DFT results

With hybrid DFT (HSE06), we obtain for Sr3GaTi2O9 (space group No. 164) a calculated gap of one spin of 4.55 eV.

With r2SCAN+U+rVV10, we obtain for TlSrFeCl5 (space group No. 15) an energy above hull of 101 meV/atom, a density of 3.55 g/cm³ and a formation energy with spin-orbit coupling of -1.715 eV/atom.

With DFT (r2SCAN), we obtain for Ti4AlGe7 (space group No. 119) a volume of 15.9 Å³ per atom.

With DFT (r2SCAN), we obtain for TiV2Ga2 (space group No. 127) an electrons per atom (filled shells, Ti 3d) of 2.8, a band centre from the Fermi level (filled shells, Ti 3d) of -1.28 eV, an electrons per atom (filled shells, V 3d) of 4.0, a band centre from the Fermi level (filled shells, V 3d) of -1.39 eV, an electrons per atom (filled shells, Ga 4s) of 1.1 and a band centre from the Fermi level (filled shells, Ga 4s) of -6.97 eV.